crystal  system  method  remark  oxygen-17 quadrupolar coupling C_Q [MHz]  electric-field-gradient (EFG) asymmetry η
a-InGaZnO4 (cooling rate 270 K/ps)  O atom (bonded to 3 Ga; 2.77 Å from the defect) at an O vacancy holding one H (charge +1; as H on metal; the missing O was bonded to 1 In, 1 Ga and 2 Zn; nearest metals Ga at 1.9 Å, Zn at 2.4 Å, Zn at 2.5 Å, In at 2.8 Å and Ga at 3.3 Å)  r2SCAN meta-GGA  such values missed their lab check; a learned potential made the glass  5.00  0.48